ScIr2SiB [I4mm] was studied in r2SCAN, where its real part of the dielectric function at 633 nm equals 6.4 and its imaginary part of the dielectric constant at a wavelength of 633 nm equals 12.
triclinic C6H8GdNO9S [#2] was studied in HSE06, where its calculated electronic band gap equals 4.02 eV.
hexagonal EuAu3(CN)6·3H2O [#193] was studied in r²SCAN+rVV10, where its mean net atomic charge of Eu from Bader analysis equals 2.17 e, its mean net atomic charge of Au from Bader analysis equals 0.37 e, its mean net atomic charge of C from Bader analysis equals 0.90 e, its mean net atomic charge of O from Bader analysis equals -1.24 e, its mean net atomic charge of N from Bader analysis equals -1.45 e and its mean net atomic charge of H from Bader analysis equals 0.63 e.
Within r²SCAN+rVV10, monoclinic RbGaS2 [#15] is found to have a mean net atomic charge of Rb from Bader analysis of 0.83 e, a mean net atomic charge of Ga from Bader analysis of 1.31 e and a mean net atomic charge of S from Bader analysis of -1.07 e.